Calculated properties

Compound & Space group & Method & Result \\
\hline
orthorhombic PbGe₂Si₅ & Pmm2, No. 25 & r2SCAN & mass density 4.487 g/cm^3; ⟨dNN⟩ 2.428 Å; a-axis length 3.994 Å; lattice parameter b 3.998 Å; lattice constant c 11.42 Å; average distance from the Pb site to its 4 nearest neighbors 2.604 Å \\
tetragonal LaAg₂Cd₂ & I4/mmm, No. 139 & r2SCAN & mass density 7.949 g/cm^3; ⟨dNN⟩ 2.910 Å; a-axis length 4.442 Å; lattice constant c 12.27 Å; average distance from the Cd site to its 5 nearest neighbors 2.782 Å \\
RhCo5 & C2/m & PBEsol & mass density 9.958 g/cm^3; ⟨dNN⟩ 2.443 Å; a-axis length 8.280 Å; lattice parameter b 2.522 Å; lattice constant c 6.998 Å; conventional-cell β 114.9 deg \\
cubic NaTiTa₂O₆ & Fm3̄m, No. 225 & PBEsol & mass density 7.132 g/cm^3; ⟨dNN⟩ 2.138 Å; a-axis length 7.897 Å; average distance from the Ti site to its 12 nearest neighbors 2.792 Å \\